Formula	System	Theory	Remark	Result
the reaction SiH3CH3* → CH3* + SiH3* on Si-terminated CoSi2(111) precovered with 4.0 (Cp) per nm²	1.49 nm² cell	RPBE//rev-vdW-DF2	the layer has a lower arrangement that the search missed; the barrier may be too high, as the path starts above the reactants' lowest state; a structure isn't fully relaxed; the barrier may be too low, as DFT didn't follow the whole path; the reactant is unbound in this method, so this means little	forward barrier Ea,fwd, referenced to the adsorbed reactant 3.07 eV
bixbyite In2O3	Li-for-In substitution (Li(In)), C2-symmetry In site, charge +1, N↑ − N↓ = 1, free carriers not scattering phonons	r2SCAN + T-matrix and Boltzmann transport	this method missed its lab check on dopants that give free carriers; the defect's scattering is probably a little low; leaves out scattering by the defect's spin or reorientation; rough, as it's largely extrapolated to long waves; rough, as an atom is too loosely held to be harmonic	phonon thermal conductivity at room temperature and a defect density of 1 × 10²¹ cm⁻³ 4.82 W m⁻¹ K⁻¹
polar orthorhombic (Pca21) HfO2 with Tm on 6.25% of the cation sites and compensating vacancies on 1.56% of the O sites	stress-free, one Hf30Tm2O63 SQS, monodomain, 1 = long axis, 3 = polarization direction with fluorite as the nonpolar reference	hybrid DFT (HSE06)	not checked against measurements	elastic stiffness constant C11 362 GPa; elastic stiffness constant C22 404 GPa; elastic stiffness constant C33 403 GPa; elastic stiffness constant C23 130 GPa; elastic stiffness constant C13 107 GPa; elastic stiffness constant C12 141 GPa
bilayer of boron phosphide on MoSSe (S-Mo-Se from the bottom) sliding from AbA Bc to AbA Ca stacking	atomic planes listed from the bottom, A/B/C for anions, layers strained to share one in-plane unit cell	HSE06-D3(BJ) on r2SCAN+rVV10 geometries	not checked against measurements; only one of the two stackings is stable, so it can't switch	change in the potential step ΔV = V(vacuum above) − V(vacuum below) -17.7 mV; 2D ferroelectric polarization (half the magnitude of the out-of-plane dipole change per area on switching) 0.078 pC/m